Simulation summary

Task: estimate the r2SCAN+rVV10 result for a top Ga atom (originally bonded to 3 O) carrying 2 HCOO (the surface has 2 H on its O atoms) on bare β-Ga2O3(010) (1.37 nm² cell) (remark: a state may be metastable; the surface is metastable, as it has a lower form).
Answer: Bader charge of the Ga atom 1.97 e, total Bader charge of the ligands -1.36 e, outward displacement of the Ga atom 0.28 Å, length of the Ga atom's shortest bond to the surface 1.79 Å and number of the Ga atom's remaining bonds to the surface 2

Q: What does r2SCAN+rVV10 give for a neutral Ga atom on In's site in bare InN(10-10) surface (1.61 nm² slab cell)?
A: The Bader charge of the Ga atom (in the top atomic layer) is 1.51 e, the Bader charge of the Ga atom (in the second atomic layer) is 1.67 e, the Bader charge of the Ga atom (in the third atomic layer) is 1.63 e, the Bader charge of the Ga atom (in the fourth atomic layer) is 1.65 e and the Bader charge of the Ga atom (in the sixth atomic layer) is 1.65 e.